## 7L WSe2 (AbA BcB CaC AbA BcB CaC AbA), stacking notation starts at the bottom, capitals mark anions
HSE06 on r2SCAN+rVV10 geometries results
remark: not checked against measurements
mean electrostatic potential at layer 2's atoms minus layer 1's (from the bottom): -37.4 mV
mean electrostatic potential at layer 3's atoms minus layer 2's (from the bottom): -46.3 mV
mean electrostatic potential at layer 4's atoms minus layer 3's (from the bottom): -46.7 mV
mean electrostatic potential at layer 5's atoms minus layer 4's (from the bottom): -46.9 mV
mean electrostatic potential at layer 6's atoms minus layer 5's (from the bottom): -46.8 mV
mean electrostatic potential at layer 7's atoms minus layer 6's (from the bottom): -52.5 mV

## 4-layer MoSe2 slab in the AbA-BcB-CaC-AcA configuration, stacking notation starts at the bottom, capitals mark anions
rev-vdW-DF2 with spin-orbit coupling results
remark: not checked against measurements
mean electrostatic potential at layer 2's atoms minus layer 1's (from the bottom): -43.9 mV
mean electrostatic potential at layer 3's atoms minus layer 2's (from the bottom): -54.3 mV
mean electrostatic potential at layer 4's atoms minus layer 3's (from the bottom): -11.5 mV

## 6L-WS2 in the AbA-BcB-AbA-BcB-AbA-BcB configuration, stacking notation starts at the bottom, capitals mark anions
rev-vdW-DF2 results
remark: not checked against measurements
mean electrostatic potential at layer 2's atoms minus layer 1's (from the bottom): -51.4 mV
mean electrostatic potential at layer 3's atoms minus layer 2's (from the bottom): 59.9 mV
mean electrostatic potential at layer 4's atoms minus layer 3's (from the bottom): -59.8 mV
mean electrostatic potential at layer 5's atoms minus layer 4's (from the bottom): 59.7 mV
mean electrostatic potential at layer 6's atoms minus layer 5's (from the bottom): -68.4 mV

## 5-layer stack of BN in Ab Bc Ab Bc Cb stacking, stacking notation starts at the bottom, capitals mark anions
optB86b-vdW results
remark: not checked against measurements
mean electrostatic potential at layer 2's atoms minus layer 1's (from the bottom): 157.0 mV
mean electrostatic potential at layer 3's atoms minus layer 2's (from the bottom): -133.2 mV
mean electrostatic potential at layer 4's atoms minus layer 3's (from the bottom): 137.3 mV
mean electrostatic potential at layer 5's atoms minus layer 4's (from the bottom): -19.2 mV

## a 4-layer stack of H-MoTe2 in AbA BcB CaC AcA stacking, sites lettered from the bottom, anions in capitals
rev-vdW-DF2 with spin-orbit coupling results
remark: not checked against measurements
mean electrostatic potential at layer 2's atoms minus layer 1's (from the bottom): -49.7 mV
mean electrostatic potential at layer 3's atoms minus layer 2's (from the bottom): -57.4 mV
mean electrostatic potential at layer 4's atoms minus layer 3's (from the bottom): -10.3 mV

## a 3-layer stack of WSi2N4 in AbBcBbA CaAbAaC AcCbCcA stacking, sites lettered from the bottom, anions in capitals
optB86b-vdW results
remark: not checked against measurements
mean electrostatic potential at layer 2's atoms minus layer 1's (from the bottom): -132.4 mV
mean electrostatic potential at layer 3's atoms minus layer 2's (from the bottom): -3.9 mV

## InSe (3 ML, AbbA BccB CaaC stacking), stacking notation starts at the bottom, capitals mark anions
rev-vdW-DF2 results
remark: not checked against measurements
mean electrostatic potential at layer 2's atoms minus layer 1's (from the bottom): 10.4 mV
mean electrostatic potential at layer 3's atoms minus layer 2's (from the bottom): -26.5 mV

## a 4-layer stack of MoS2 in AbA BcB CbC BaB stacking, sites lettered from the bottom, anions in capitals
optB86b-vdW results
remark: not checked against measurements
mean electrostatic potential at layer 2's atoms minus layer 1's (from the bottom): -50.4 mV
mean electrostatic potential at layer 3's atoms minus layer 2's (from the bottom): -1.2 mV
mean electrostatic potential at layer 4's atoms minus layer 3's (from the bottom): -65.3 mV

## stack of α-In2Se3 (fourfold side down), α-In2Se3 (fourfold side down) and α-In2Se3 (fourfold side up) (bottom to top) in AbBcA BcCaB CbAaC stacking, stacking notation starts at the bottom, capitals mark anions
optB86b-vdW results
remark: not checked against measurements; rough, as the gap is nearly or fully closed
mean electrostatic potential at layer 2's atoms minus layer 1's (from the bottom): -804.9 mV
mean electrostatic potential at layer 3's atoms minus layer 2's (from the bottom): 102.4 mV

## 4-layer stack of GaSe in AbbA BccB AbbA BccB stacking, stacking notation starts at the bottom, capitals mark anions
r2SCAN+rVV10 results
remark: not checked against measurements
mean electrostatic potential at layer 2's atoms minus layer 1's (from the bottom): -11.4 mV
electron transfer upward from layer 1 to layer 2: 0.58 ×10¹² cm⁻²
mean electrostatic potential at layer 3's atoms minus layer 2's (from the bottom): 19.2 mV
electron transfer upward from layer 2 to layer 3: -0.67 ×10¹² cm⁻²
mean electrostatic potential at layer 4's atoms minus layer 3's (from the bottom): -25.3 mV
electron transfer upward from layer 3 to layer 4: 0.71 ×10¹² cm⁻²

## stack of α-In2Se3-type In2S3 (fourfold side up), α-In2Se3-type In2S3 (fourfold side down) and α-In2Se3-type In2S3 (fourfold side up) (bottom to top) in AcBbA BcCaB CbAaC stacking, stacking notation starts at the bottom, capitals mark anions
LDA results
remark: not checked against measurements
mean electrostatic potential at layer 2's atoms minus layer 1's (from the bottom): 24.9 mV
mean electrostatic potential at layer 3's atoms minus layer 2's (from the bottom): 13.5 mV